SiO2(101) (α-cristobalite, 4.9 single silanols/nm²), reaction O-SiH2(NEt2)* + H2O2 → O-SiH2(OOH)* + HNEt2 (co-reactant's ligand exchange; following O-H* + SiH2(NEt2)2 → O-SiH2(NEt2)* + HNEt2; the grafted Si is bonded to one O of the surface), 1.63 nm² supercell | HSE06-D3(BJ)//r²SCAN+rVV10 (remark: not checked against measurements) | adsorption energy before reaction (negative if bound): -0.64 eV | reaction energy (from the separated reactants to the separated products, at the best site found): -0.33 eV